{"formula": "an isolated pair of neutral Li and Hg atoms", "case": "lowest electronic state found, relative to the separate atoms", "xc": "scalar-relativistic PBE0", "remark": "not checked against measurements", "interaction potential at an internuclear distance of 2.6 Å [eV]": -0.086}
{"formula": "the reaction CH3* → CH2* + H* on Ru/Si-terminated CsCl-type RuSi(110)", "xc": "harmonic transition-state theory on r²SCAN+rVV10//rev-vdW-DF2", "remark": "the same calculation in rev-vdW-DF2 missed its lab check on barriers", "log10 of the rate constant of the forward reaction in s⁻¹ at 200 °C": 6.4, "log10 of the rate constant of the forward reaction in s⁻¹ at 300 °C": 7.3, "log10 of the rate constant of the forward reaction in s⁻¹ at 400 °C": 8.0, "300 °C reverse rate constant per site at unit coverages, log10(k/s⁻¹)": 10.0}
{"formula": "R3m-structured InGaZnO₄ with 7.7×10²⁰ Zr atoms per cubic centimeter in place of 6.25% of its Ga atoms", "case": "crystal with separate Ga and Zn layers, neutral dopants in a periodic supercell, undoped r2SCAN lattice parameters, without SOC", "xc": "TASK on r²SCAN geometries", "remark": "not checked against measurements", "band velocity at the Fermi surface normalized to the undoped band's (corrected for the dopant array's band folding)": 0.99, "spectral weight of the unfolded band at the Fermi surface [%]": 98, "proportion of the band's wavefunction weight on Zr sites at E = E_F [%]": 0.4, "wavefunction weight of the undoped band on the replaced atom at k_F [%]": 1.1}
{"formula": "a-InGaZnO (In:Ga:Zn = 3:1:2)", "case": "O atom (bonded to 1 In, 1 Ga and 1 Zn; 3.69 Å from the defect) at an O vacancy (charge 0; the missing O was bonded to 3 In; nearest metals In at 1.3 Å, In at 1.9 Å, In at 2.6 Å, In at 3.6 Å and Zn at 3.8 Å)", "xc": "HSE06 on r²SCAN geometries", "remark": "such values missed their lab check; a learned potential made the glass", "C_Q(¹⁷O) [MHz]": -4.75}
{"formula": "Ca–Ti pair (neutral atoms, isolated)", "case": "state: lowest found, energy reference: free atoms", "xc": "scalar-relativistic Hartree-Fock", "remark": "not checked against measurements", "interaction potential at an internuclear distance of 0.2 Å [eV]": 8475.3, "interaction potential at an internuclear distance of 0.25 Å [eV]": 5376.1, "interaction potential at an internuclear distance of 0.3 Å [eV]": 3532.4, "interaction potential at an internuclear distance of 0.35 Å [eV]": 2414.4, "interaction potential at an internuclear distance of 0.4 Å [eV]": 1694.7, "interaction potential at an internuclear distance of 0.45 Å [eV]": 1224.0}
{"formula": "the gas-phase oxidative addition Pt(CH3)2(cod) + SiH4 → PtH(SiH3)(CH3)2(cod)", "case": "cod: 1,5-cyclooctadiene", "xc": "ωB97X-D3(BJ)", "remark": "a species has a lower, rearranged form", "Hirshfeld charge of the platinum atom in the product [e]": 0.38}
{"formula": "the reaction SiH2I* → SiHI* + H* on Co/Si-terminated CoSi(100)", "xc": "harmonic transition-state theory on optB88-vdW//rev-vdW-DF2", "remark": "the same calculation in rev-vdW-DF2 missed its lab check on barriers; a bond is so stretched that an adsorbate may be little more than its pieces", "300 °C reverse rate constant per site at unit coverages, log10(k/s⁻¹)": 12.4}
{"formula": "gaseous WCl5(NCMe)", "case": "name: (acetonitrile)pentachlorotungsten", "xc": "ωB97M-V//ωB97X-D3(BJ)", "W-centred 5d character of the orbital holding the additional electron in the structurally relaxed anion [%]": 65, "Cl-centred 3p character of the orbital holding the additional electron in the structurally relaxed anion [%]": 28, "rms radius of the added electron's orbital at the anion equilibrium geometry [Å]": 1.8}
{"formula": "the reaction CN* → C* + N* on Ru(0001) precovered with 5.9 N per nm²", "case": "1.02 nm² cell", "xc": "rev-vdW-DF2", "d(C–N) at the transition state for the bond being cleaved [Å]": 1.89, "ν_imag of the transition state (magnitude, slab frozen) [cm^-1]": 537, "net charge on the adsorbate at the saddle point (Bader partitioning) [e]": -1.02, "ZPE correction to E_a,fwd [eV]": -0.06}
{"formula": "gas-phase reaction GeMe3(hmds) → GeMe3 + hmds", "case": "hmds: bis(trimethylsilyl)amido", "xc": "a collision-limit estimate on PBE0-D3(BJ)", "remark": "not checked against measurements", "log10 of an upper bound on the high-pressure rate constant in s⁻¹ at 200 °C": -18.9, "log10 of an upper bound on the high-pressure rate constant in s⁻¹ at 300 °C": -11.9, "log10 of an upper bound on the high-pressure rate constant in s⁻¹ at 400 °C": -7.0}
{"formula": "silver substituting for a single silicon atom 3.1 Å beneath the nickel-terminated (100) surface of delta-Ni₂Si", "case": "lattice parameters b < a < c", "xc": "rev-vdW-DF2", "Δz of Ag from the topmost clean-surface atoms (positive outward) [Å]": -3.01, "off-site relaxation distance of silver [Å]": 0.11, "shortest Ag–Ni distance [Å]": 2.44, "shortest Ag–Si distance [Å]": 2.78, "net Bader charge of Ag [e]": -0.19, "maximum host-atom displacement Δr_max [Å]": 0.56}
{"formula": "free-standing puckered SnS ML with Cl at one S site", "xc": "rev-vdW-DF2", "remark": "such values missed their lab check", "(-1/+1) CTL above the VBM [eV]": 1.46, "(-1/+1) CTL below the CBM [eV]": 0.05, "charge-state transition energy E(+1/-1) on the absolute vacuum scale [eV]": -3.33}
{"formula": "Si2 W1", "sg": "I4/mmm, tetragonal", "case": "boron trapped by the silicon vacancy, relative to the vacancy-free host, B adjacent to 5 Si and 5 W, B₂H₆ as B source and H₂ as by-product, pure Si as reservoir for the removed Si", "xc": "DFT-r2SCAN", "remark": "not checked against measurements; vacancy energies converge slowly with the cell's size in this crystal", "dissolution energy neglecting zero-point vibrations [eV]": 1.58, "dissolution energy including zero-point vibrational energy [eV]": 1.19}
{"formula": "monoclinic ZrO2", "sg": "P21/c", "case": "Ba on Zr's site", "xc": "DFT-HSE06", "remark": "the carriers may be the host's own; a charge may not be stable", "max. stable charge state q [e]": 2}
{"formula": "decomposition of SiBr₂Cl₂* into SiBr₂Cl* and Cl* over the Mo/Si-terminated (110) facet of MoSi₂ in its tetragonal phase", "xc": "RPBE//rev-vdW-DF2", "remark": "not checked against measurements", "reaction energy E_rxn, non-interacting separate adsorbates [eV]": -0.59}
{"formula": "Ru_5 cluster on the clean Ti-terminated TiN(111) surface", "case": "most stable isomer lying flat on the surface", "xc": "DFT-PBEsol", "remark": "includes a change of the slab's own moment; the slab's magnetism may be an artefact", "r_min(Ru-Ru) within the cluster [Å]": 2.70, "shortest bond length to surface Ti [Å]": 2.34, "cluster charge by Bader (QTAIM) partitioning [e]": -3.99, "net Hirshfeld spin moment of the cluster [μB]": 0.0, "cluster adhesion energy referenced to the unrelaxed gas-phase cluster in its supported shape (positive means bound) [eV]": 23.17}
{"formula": "bare Mo(110)", "case": "inhibitor layer of (diethylamino)trimethylsilane (bound by SiMe3(NEt2) → C4H10N* + SiC3H9*), 1.54 nm² cell", "xc": "RPBE//r²SCAN+rVV10", "remark": "r2SCAN+rVV10 missed its lab check on layers' densities and losses", "coverage-dependent reaction energy per added molecule (0 to 0.7 molecules per nm²) [eV]": -0.38, "coverage-dependent reaction energy per added molecule (0.7 to 1.3 molecules per nm²) [eV]": 0.12, "coverage-dependent reaction energy per added molecule (1.3 to 2 molecules per nm²) [eV]": 4.93}
{"formula": "bixbyite In2O3", "sg": "Ia-3", "case": "Zn on In's site next to interstitial H, charge +1, spin 1/2, on the In site with 6 O at a mean 2.19 Å, about C1 symmetry, nucleus: In with 6 O at 2.12 to 2.27 Å, 2.27 Å from the atom with the most spin", "xc": "PBEsol on HSE06 geometries", "remark": "the isotropic part lacks core polarization", "Fermi contact hyperfine parameter a of ¹¹⁵In [MHz]": -51.0, "¹¹⁵In anisotropic HF coupling A_aniso (A∥ = A_iso + 2A_aniso) [MHz]": -1.69}
{"formula": "gas-phase dissociation Ir(hfac)(cod)⁻ → Ir(cod) + hfac⁻", "case": "cod: 1,5-cyclooctadiene, hfac: hexafluoroacetylacetonato", "xc": "ωB97M-V//ωB97X-D3(BJ)", "remark": "not checked against measurements", "ΔE_diss(0 K) [eV]": 3.19}
{"formula": "reaction Mo(HN(CH3)2)N* → MoN* + HN(CH3)2* on Mo/N-terminated β-Mo2N(001)", "xc": "harmonic transition-state theory on rev-vdW-DF2", "remark": "this method missed its lab check on barriers", "300 °C reverse rate constant per site at unit coverages, log10(k/s⁻¹)": 6.6}
{"formula": "gas-phase EI fragmentation IrHF₃ + e⁻ → [IrHF₂]⁺ + F + 2e⁻", "xc": "ωB97M-V//ωB97X-D3(BJ)", "remark": "not checked against measurements", "thermodynamic threshold energy at 0 K [eV]": 13.25}
{"formula": "a 5-layer stack of MoS2 in AbA CaC AcA BaB AbA stacking", "case": "sites lettered from the bottom, anions in capitals", "xc": "rev-vdW-DF2 with spin-orbit coupling", "remark": "not checked against measurements", "absolute Γ-point VBM position (referenced to the vacuum above) [eV]": -5.480, "layer 1 character of the valence-band maximum (bottom layer = 1) [%]": 12, "layer 2 character of the valence-band maximum (bottom layer = 1) [%]": 37, "layer 3 character of the valence-band maximum (bottom layer = 1) [%]": 35, "layer 4 character of the valence-band maximum (bottom layer = 1) [%]": 14, "layer 5 character of the valence-band maximum (bottom layer = 1) [%]": 2}
{"formula": "NiB", "sg": "Cmcm", "xc": "RPBE + Boltzmann transport", "remark": "the same calculation in r2SCAN missed its lab check", "a-axis phonon-limited resistivity at 673 K [μΩ·cm]": 36.2, "phonon-limited electrical resistivity along b at 673 K [μΩ·cm]": 28.8, "phonon-limited electrical resistivity along c at 673 K [μΩ·cm]": 25.3, "average electrical resistivity over crystal directions at 673 K, phonon scattering only [μΩ·cm]": 29.4}
{"formula": "the gas-phase reaction BH2(OiPr) → BH2 + OiPr", "xc": "PBE0-D3(BJ)", "reactant B-O distance to the leaving group [Å]": 1.337, "total Wiberg-Mayer bond order to the leaving ligand": 1.31, "relaxed force constant of the cleaved bond, before cleavage [N/m]": 711, "Bader charge of the leaving ligand in the reactant [e]": -0.77, "electronic dissociation energy with fragments kept at their geometries in the reactant [kJ/mol]": 607}